| Crystal | Symmetry | Method | Result | experiment |
|---|---|---|---|---|
| orthorhombic TlScO2 | Pmn2_1, orthorhombic | r2SCAN | mass per unit volume 7.06 g/cc; cohesive energy (E_coh) 5.58 eV per atom | - |
| orthorhombic Ba3Al4Ge4 | Immm, orthorhombic | r2SCAN | mass per unit volume 4.82 g/cc; ΔE vs. competing phases 219 meV per atom; cohesive energy (E_coh) 3.59 eV per atom; N(EF) 0.41 per eV per atom | - |
| monoclinic LiTi3In2 | P2/m, monoclinic | r2SCAN | mass per unit volume 5.68 g/cc; cohesive energy (E_coh) 3.61 eV per atom; N(EF) 0.775 per eV per atom | - |
| orthorhombic potassium chromate(VI) | Pnma, orthorhombic | r2SCAN+rVV10 | mass per unit volume 2.88 g/cc; ΔE vs. competing phases -169 meV per atom; cohesive energy (E_coh) 4.61 eV per atom | density 2.74 g/cm³ (tarapacaite, α, orthorhombic, single crystal) |
| CaMgOs2Si2 | P4mm | r2SCAN | mass per unit volume 7.52 g/cc; cohesive energy (E_coh) 5.32 eV per atom; N(EF) 0.365 per eV per atom | - |
| tetragonal Th2PbBiPo2 | P-4m2, tetragonal | r2SCAN+rVV10 | mass per unit volume 11.17 g/cc; ΔE vs. competing phases -7 meV per atom; cohesive energy (E_coh) 4.76 eV per atom; N(EF) 0.33 per eV per atom | - |
| hexagonal WSi2N4 | P6_3/mmc, hexagonal | r2SCAN | mass per unit volume 6.71 g/cc; ΔE vs. competing phases -74 meV per atom; cohesive energy (E_coh) 6.32 eV per atom | - |
| tetragonal Ba2SrZr2O7 | I4/mmm, tetragonal | r2SCAN | mass per unit volume 5.76 g/cc; ΔE vs. competing phases 42 meV per atom; cohesive energy (E_coh) 6.55 eV per atom | - |
| cubic LiCu4In | F-43m, cubic | r2SCAN | mass per unit volume 7.50 g/cc; ΔE vs. competing phases 24 meV per atom; cohesive energy (E_coh) 3.36 eV per atom; N(EF) 0.39 per eV per atom | - |
| rhombohedral Tc4Fe2GeSi | R-3m, rhombohedral | PBE | mass per unit volume 9.42 g/cc; ΔE vs. competing phases 18 meV per atom; cohesive energy (E_coh) 5.89 eV per atom; N(EF) 0.67 per eV per atom | - |
| hexagonal LiSi8 | P-6m2, hexagonal | r2SCAN | mass per unit volume 2.31 g/cc; ΔE vs. competing phases 113 meV per atom; cohesive energy (E_coh) 4.26 eV per atom; N(EF) 0.26 per eV per atom | - |
| tetragonal Li3VS4 | I-42m, tetragonal | r2SCAN | mass per unit volume 2.02 g/cc; ΔE vs. competing phases 17 meV per atom; cohesive energy (E_coh) 3.90 eV per atom | - |